Computed values

Compound  Symmetry  System  Theory  Remark  Result
ZnAlNO (100) surface  Pca2$_{1}$  film 5.5 angstroms in thickness  HSEsol  -  ionization potential 6.14 eV
Ba$_{2}$Zn$_{2}$AsSbF$_{2}$  P4mm  neutral vacant Zn site, supercell size: 32 atoms, reference: pure elements  DFT (LDA)  doubtful: it includes the strain energy of another functional's geometry  formation energy 1.13 eV
RbAg$_{2}$Cl$_{3}$  -  (010) thin film, about 8 Å thick, orientation given in the ordered crystal's axes, with copper in place of the outermost silver  DFT-r2SCAN  -  ionization potential 4.21 eV
CsC$_{2}$N$_{5}$ (001) surface  C2/c  film 12.0 angstroms in thickness  r2SCAN+SOC  -  ionization potential 6.84 eV
LaZnAl (100) surface  Imm2  film 6.9 angstroms in thickness  r2SCAN+D4  -  surface energy 1.25 J/m2
MgPd2As  Cmcm  (100) surface, 8.3 Å film  mBEEF  doubtful: it includes the strain energy of another functional's geometry  surface energy 0.95 J/m2
Cs$_{2}$Li$_{2}$HfSe$_{4}$  C222  Cs-site Rb, 1 out of 8  N12  doubtful: it includes the strain energy of another functional's geometry  substitution energy 0.15 eV
Rh2PtSn  P4/mmm  neutral Rh-on-Sn antisite, 32-atom cell  DFT-r2SCAN  -  density of states within about 0.4 eV of the Fermi level 0.896 states/eV per atom
Co2FeAl  Fm-3m  Sb substituting for Fe, 1 in 8  optB88-vdW  doubtful  density of states within about 0.4 eV of the Fermi level 0.574 states/eV per atom; spin polarisation near the Fermi level -25.10 %
Sc$_{3}$SiSe$_{2}$ (010) surface  C2/c  film 17.2 angstroms in thickness  DFT-r2SCAN  -  work function 3.76 eV
LaPdAgAl$_{2}$  Cmme  Al-site Pb (5-fold site), 1 out of 12  DFT-r2SCAN  -  substitution energy 0.57 eV
CaLa$_{2}$O$_{4}$  Fd$\bar{3}$m  neutral vacant La site, supercell size: 28 atoms, reference: pure elements  DFT-PBEsol  doubtful  formation energy 11.60 eV
Ti2Mn2IrCoGe2  P-4m2  Fe substituting for Co, 1 in 4  r2SCAN+rVV10  doubtful: it includes the strain energy of another functional's geometry  substitution energy 0.39 eV
MnAu$_{3}$  P6$_{3}$/mmc  -  DFT-PBEsol  not the ground state  volume 16.4 Å³/atom
Ta$_{2}$Mo$_{2}$Se$_{5}$Te$_{3}$  P3m1  neutral Ta on the Mo site (next to 6 Se), supercell of 36 atoms  DFT-PBEsol  doubtful  net spin moment of the cell 0.000 μB
ZrAu  P4/mmm  Au-site Pt, 1 out of 16  OFR2  doubtful: it includes the strain energy of another functional's geometry  substitution energy -0.77 eV
CaCu4Si3  P4/mmm  Bi substituting for Si (5-fold site), 1 in 12  r2SCAN+SOC  doubtful: it includes the strain energy of another functional's geometry  substitution energy 0.71 eV
Fr$_{4}$AuBr$_{3}$  Cmmm  neutral Br on the Au site, supercell size: 32 atoms, reference: pure elements  PET-MAD-S 1.6 (machine-learned potential)  -  formation energy -3.39 eV
Rb$_{2}$NaMnH$_{6}$ (11$\bar{2}$0) surface  P$\bar{3}$m1  film 11.9 angstroms in thickness  MACE-MPA-0+D3(BJ) (machine-learned potential)  -  surface energy 0.35 J/m2
Pb5SSe2Te2  Immm  neutral Se vacancy, 30-atom cell, from the pure elements  DFT-r2SCAN  doubtful: a reported test of magnetic order or of stability may not show what is said of it  formation energy 2.56 eV
VPd$_{2}$Au (11$\bar{2}$0) surface  R3m  film 8.3 angstroms in thickness  DFT-HSE06  -  density of states within about 0.2 eV of the Fermi level 0.500 states/eV per atom
Y$_{3}$AlN (110) surface  Cmcm  film 6.8 angstroms in thickness  DFT (LDA)  -  work function 2.65 eV
Sr2PtH6  Cmce  (110) surface, 10.3 Å film  DFT-r2SCAN  -  ionization potential 3.98 eV
V2Ru3Fe3  R3m  W substituting for V (14-fold site), 1 in 8  DFT-r2SCAN  doubtful: it includes the strain energy of another functional's geometry  substitution energy 0.80 eV